Computed values

- clean MgO(100), C atom (bonded to 3 H and N; one of 2 alike) of intact adsorbed SiMe3(NMe2), adsorbate coverage of 0.71 per nm²: r²SCAN on r²SCAN+rVV10 geometries Bader charge on C in the ground state 0.31 e, QTAIM charge of C in the presence of the core hole, including the hole's charge -0.79 e, screening electrons gained by the adsorbate with the core hole (Bader count, which overstates charge transfer) 0.11
- 4H-SiC (P63mc), interstitial C next to interstitial H, 4H polytype, charge 0, spin 1/2, about Cs symmetry, nucleus: Si with 4 C at 1.78 to 1.90 Å, 1.78 Å from the atom with the most spin: r²SCAN on HSE06 geometries (remark: the isotropic part lacks core polarization) Fermi-contact hyperfine coupling a for silicon-29 29.8 MHz, axial spin-dipolar term b of the ²⁹Si A-tensor (A∥ = a_iso + 2b) -1.67 MHz
- splitting of surface-bound SiHF3 into surface-bound SiF3 and one hydrogen adatom on the nickel/silicon-terminated (010) face of NiSi (b the shortest axis, c the longest): harmonic transition-state theory on optB88-vdW//rev-vdW-DF2 (remark: the same calculation in rev-vdW-DF2 missed its lab check on barriers) log10(k_1/s⁻¹), forward step, T = 200 °C 13.0, log10(k_1/s⁻¹), forward step, T = 300 °C 13.0, log10(k_1/s⁻¹), forward step, T = 400 °C 13.0, log10 of the backward rate constant in site⁻¹ s⁻¹ at 300 °C and unit coverages 6.7, log10 of the probability of reaction per surface impingement from the gas at 300 °C -0.2
- SiO(a) → O(a) + Si(a) dissociation step on the Ru(10-15) facet: rev-vdW-DF2 (remark: not checked against measurements) reaction energy for separately adsorbed reactants and products -0.22 eV